At the AM05 level, intermetallic Sc<sub>4</sub>Ag<sub>2</sub>CuAl (#166) shows a DOS within ~0.2 eV of E<sub>F</sub> of 0.892 states/eV per atom. At the LDA (VWN) level, TlInSe (C2/m) (+1.5% biaxial strain in the (001) plane) shows a DOS within ~0.2 eV of E<sub>F</sub> of 0.191 states/eV per atom. According to BEEF-vdW, Ba2AuAg3Ge4 (P-4m2) (on the lattice of Ba2AuAg3Sn4) has a DOS within ~0.2 eV of E<sub>F</sub> of 0.572 states/eV per atom. At the rSCAN level, B2 GaRh shows a DOS within ~0.2 eV of E<sub>F</sub> of 0.390 states/eV per atom and an average Fermi velocity of 4.706 10⁵ m/s.